DFT results

Within r2SCAN on HSE06 geometries, a pair made of N substituting for O and Sc substituting for Zr in monoclinic ZrO2 (P21/c) (charge -1, spin 1/2, on the O site with 4 Zr at a mean 2.21 Å, about C1 symmetry, nucleus: Sc with 6 O at 2.03 to 2.26 Å and 1 N at 2.56 Å, part of the defect, 2.56 Å from the atom with the most spin) (remark: this charge is never the stable one) is found to have a spin density integrated over the atom's Voronoi cell of 0.021 electrons.
Within DD-PBE0 on HSE06 geometries, a pair made of Al substituting for Zr and a vacancy on the O sublattice in HfZrO4 (Pc) (polar orthorhombic phase, Hf and Zr in alternate (001) planes, charge 0, spin 1/2, on the O site with 2 Hf and 2 Zr at a mean 2.19 Å, about C1 symmetry, nucleus: Zr with 6 O at 2.04 to 2.24 Å, with the most spin) is found to have a spin density integrated over the atom's Voronoi cell of 0.347 electrons.
A pair made of a N substitutional and a Se substitutional in diamond cubic Si (Fd-3m) (charge 0, spin 1/2, about C3v symmetry, nucleus: Si with 4 Si at 2.36 Å, 4.45 Å from the atom with the most spin, mean of 3 alike) was studied in r2SCAN on HSE06 geometries (remark: the cell is far too small for this state; sensitive to the k-mesh), where its spin density integrated over the atom's Voronoi cell equals 0.002 electrons.
Al on Si's site next to Sc on Si's site in 4H-SiC (P63mc) (4H polytype, charge -1, spin 1/2, on the hexagonal site of Si and the quasi-cubic site of Si, about Cs symmetry, nucleus: Si with 4 C at 1.83 to 1.88 Å, 1.83 Å from the atom with the most spin, mean of 2 alike) was studied in DD-PBE0 on HSE06 geometries, where its spin density integrated over the atom's Voronoi cell equals 0.004 electrons.
Within DD-PBE0 on HSE06 geometries, Fe substituting for Y in C-type Y2O3 (charge 0, spin 5/2, on the Y site with 6 O at a mean 2.28 Å, about S6 symmetry, nucleus: Y with 6 O at 2.25 to 2.32 Å, 3.44 Å from the atom with the most spin, mean of 6 alike) is found to have a spin density integrated over the atom's Voronoi cell of 0.001 electrons.
A pair made of B substituting for Si and antisite Si on the N sublattice in beta-Si3N4 (charge +1, spin 1/2, on the N site with 3 Si at a mean 1.73 Å, about C1 symmetry, nucleus: Si with 4 N at 1.71 to 1.86 Å, 2.83 Å from the atom with the most spin) was studied in PBEsol on HSE06 geometries, where its spin density integrated over the atom's Voronoi cell equals 0.010 electrons.
Within HSE, a pair made of Sc substituting for Hf and a vacancy on the O sublattice in ferroelectric orthorhombic HfO2 (charge +2, spin 1/2, on the O site with 3 Hf at a mean 2.10 Å, about C1 symmetry, nucleus: Hf with 7 O at 2.03 to 2.24 Å, 2.24 Å from the atom with the most spin) (remark: the electron may be partly the host's own) is found to have a spin density integrated over the atom's Voronoi cell of -0.013 electrons, a local p-channel spin population (PAW-sphere projection) of -0.001 electrons and a d-orbital spin population in the atom's PAW sphere of -0.012 electrons.
Rh substituting for Ga in monoclinic Ga2O3 (charge +2, spin 1, on the Ga site with 6 O at a mean 2.00 Å, about Cs symmetry, nucleus: O with 1 Rh at 1.91 Å and 2 Ga at 1.91 Å, 1.91 Å from the atom with the most spin) was studied in r2SCAN on HSE06 geometries, where its spin density integrated over the atom's Voronoi cell equals 0.205 electrons.